Simulation summary

| crystal | space group | system | method | remark | result |
|---|---|---|---|---|---|
| BaMn2PAs | I4mm | Al substituting for Mn, 1 in 10 | DFT (PBEsol) | - | spin polarization near the Fermi level -16.01 %; total magnetization of the cell 14.68 Bohr magnetons; largest local magnetic moment (spin contribution) 1.958 Bohr magnetons |
| Ru2NiCu | P4/mmm | Mn substituting for Cu, 1 in 9 | HSE06 hybrid DFT | - | spin polarization near the Fermi level 18.13 %; largest local magnetic moment (spin contribution) 4.053 Bohr magnetons |
| Mn2Fe5 | P-1 | (001) surface, 12.3 Å film | DFT (PBEsol) | doubtful | spin polarization near the Fermi level 32.43 % |
| trigonal Al2 Cu3 Ni1 | P3m1, #156 | silicon on the aluminum site (site 3 of 4), 6.25% Si doping | DFT (PBEsol) | - | spin polarization near the Fermi level -9.09 %; largest local magnetic moment (spin contribution) 0.275 Bohr magnetons |
| NaCrF6 | Fm-3m | - | r2SCAN+rVV10 | - | spin polarization near the Fermi level 100 %; largest local magnetic moment (spin contribution) 0.980 Bohr magnetons |
| Heusler MnCo$_{2}$Ge | - | platinum on the germanium site, on 1 of 8 sublattice sites | LDA (VWN) | doubtful: the result may owe much to the strain of another method's geometry | spin polarization near the Fermi level 23.48 %; total magnetization of the cell 39.05 Bohr magnetons |
| rhombohedral Al2 Co3 Ti2 | R3m, #160 | - | DFT (PBEsol) | doubtful: two programs disagree under PBEsol | spin polarization near the Fermi level -17.81 % |
| tetragonal C1 Co1 La1 | P4$_{2}$/mmc, #131 | neutral missing carbon atom, 24 atoms per supercell | r2SCAN+rVV10 | - | spin polarization near the Fermi level -32.77 %; total magnetization of the cell 7.632 Bohr magnetons; largest local magnetic moment (spin contribution) 1.584 Bohr magnetons |
| NaCl-type neptunium monotelluride | - | (110) surface plane, 8.6 Å thick film | r2SCAN meta-GGA | doubtful | spin polarization near the Fermi level 49.18 % |
| tetragonal Cr1 Rh4 Ti5 | P4/mmm, #123 | (110) surface plane, 6.3 Å thick film | DFT (PBEsol) | - | spin polarization near the Fermi level -7.87 %; largest local magnetic moment (spin contribution) 2.367 Bohr magnetons |
| Mo4Ni3 | Cmmm | Fe substituting for Mo (15-fold site), 1 in 16 | r2SCAN meta-GGA | - | spin polarization near the Fermi level -4.66 %; total magnetization of the cell 8.347 Bohr magnetons; largest local magnetic moment (spin contribution) 3.056 Bohr magnetons |
| tetragonal Fe4 Hf3 Ta1 | P4/mmm, #123 | (110) surface plane, 6.5 Å thick film | r2SCAN meta-GGA | doubtful | spin polarization near the Fermi level -40.79 % |
| ZrCo2Al | Fm-3m | (110) surface, 6.4 Å film | HSE12s | - | spin polarization near the Fermi level -6.79 %; largest local magnetic moment (spin contribution) 1.798 Bohr magnetons |
| cubic Fe11 Si5 | Pm-3m, #221 | germanium on the silicon site (site 2 of 3), on 1 of 10 sublattice sites | DFT (PBEsol) | doubtful: the average over energy may be far from the value at the Fermi level itself, and can even change the other way | spin polarization near the Fermi level 36.66 % |
| rhombohedral Co1 F6 In1 | R-3, #148 | neutral indium antisite on the cobalt site, 32 atoms per supercell | r2SCAN meta-GGA | - | spin polarization near the Fermi level -99.96 %; total magnetization of the cell 12 Bohr magnetons; largest local magnetic moment (spin contribution) 3.219 Bohr magnetons |
| tetragonal Fe1 Ni2 | I4$_{1}$/amd, #141 | (001) surface plane, 10.5 Å thick film | r2SCAN meta-GGA | doubtful | spin polarization near the Fermi level -52.66 % |
| Y3CoNi2 | P4/mmm | neutral Co vacancy, 24-atom cell | r2SCAN meta-GGA | doubtful | spin polarization near the Fermi level 0.60 %; total magnetization of the cell 2.041 Bohr magnetons; largest local magnetic moment (spin contribution) 1.343 Bohr magnetons |
| Sr5Bi3 | P63/mcm | Eu substituting for Sr (14-fold site), 1 in 20 | HISS | - | spin polarization near the Fermi level 1.64 %; largest local magnetic moment (spin contribution) 7.043 Bohr magnetons |
| Heusler Rh$_{2}$NiSn | - | - | r2SCAN meta-GGA | doubtful: the average over energy may be far from the value at the Fermi level itself, and can even change the other way | spin polarization near the Fermi level -67.77 % |
| orthorhombic Cu1 Ni1 | Pnma, #62 | (100) surface plane, 10.5 Å thick film | DFT (PBEsol) | doubtful | spin polarization near the Fermi level -46.87 % |
| rhombohedral Co4 Ga3 Mn1 | R-3m, #166 | - | r2SCAN meta-GGA | doubtful: the average over energy may be far from the value at the Fermi level itself, and can even change the other way | spin polarization near the Fermi level 15.08 % |
| cubic B1 Co6 Ta2 | Fm-3m, #225 | - | r2SCAN meta-GGA | doubtful: the average over energy may be far from the value at the Fermi level itself, and can even change the other way | spin polarization near the Fermi level -32.93 % |
| tetragonal Co1 Rh2 Sn1 | I4/mmm, #139 | (100) surface plane, 4.0 Å thick film | DFT (PBEsol) | - | spin polarization near the Fermi level -50.25 %; largest local magnetic moment (spin contribution) 1.853 Bohr magnetons |
| cubic Co2 Fe1 Ge1 | Pm-3m, #221 | - | DFT (PBEsol) | doubtful | spin polarization near the Fermi level -54.46 % |